Formula; Space group; Case; Theory; Result
LiSbSe2; R-3m; -; PET-OMat-S+D3(BJ) (machine-learned potential); enthalpy of formation -0.67 eV per atom
Ba2HfSe4; I4/mmm; -; mBJ; harmonic average of the effective mass of holes over crystal directions 0.876 m_e
ordered LiIn0.5Ga0.5Te2; I-4; under 8 GPa; MS0; mean atomic volume 26.1 Å3/atom
SrRuCoAs2; I-4m2; -; HSE06; "elastic constant C33 96.01 GPa; elastic constant C44 34.72 GPa; Hill-averaged Poisson ratio 0.267; polycrystalline longitudinal sound velocity 4.650 km/s; S-wave velocity of the polycrystalline material 2.622 km/s; θD from elastic constants 326.9 K"